Calculated properties

At the r²SCAN+rVV10 level, BuOH adsorbed on amorphous HfO2 with 6.7 OH per nm² (intact molecule, surface coverage 0.84 nm^-2) (remark: one small patch, and a learned potential made the glass) shows a minimum O-Hf distance between adsorbate O and surface Hf of 2.26 Å, a closest H···O hydrogen-bonding contact from adsorbate O-H to the acceptor O of 1.67 Å and a largest O-H bond length change upon adsorption of 0.043 Å.